baddeleyite-type HfO2, defect pair of Ca replacing Hf and interstitial Li by HSE06 (remark: some electrons of Li_i(-1) may be the host's own) => complex binding energy for EF at the CBM (> 0 is attractive) 0.24 eV